{"compound": "tetragonal H7Mg2Rb3", "space_group": "I4/mmm, no. 139", "method": "r²SCAN", "mean Bader charge (Rb) [e]": 0.77, "mean Bader charge (Mg) [e]": 1.65, "mean Bader charge (H) [e]": -0.80}
{"compound": "rhombohedral La2PPt", "space_group": "R-3m, no. 166", "method": "r²SCAN+rVV10", "mean Bader charge (La) [e]": 1.61, "mean Bader charge (Pt) [e]": -1.52, "mean Bader charge (P) [e]": -1.70}